Calculated properties

Q: What does r2SCAN ΔSCF give for an O atom (neighbours Ga at 1.82 Å (which has 4 O), Zn at 2.04 Å (5 O), In at 2.20 Å (5 O), Zn at 2.23 Å (3 O); 2.74 Å from the defect) at interstitial H (charge -1; as H on metal; nearest metals Zn at 1.6 Å, Zn at 2.0 Å, Zn at 2.6 Å, Ga at 3.1 Å and Ga at 3.2 Å) in low-density a-InGaZnO4 (ρ = 5.53 g/cm³) (remark: not checked against measurements; a learned potential made the glass; usually not the lowest form at this charge; without the cell's charged background, about 0.2 eV higher per unit of positive charge)?
A: The core-level O 1s binding-energy shift (relative to its element's mean in the defect-free film) is -0.52 eV.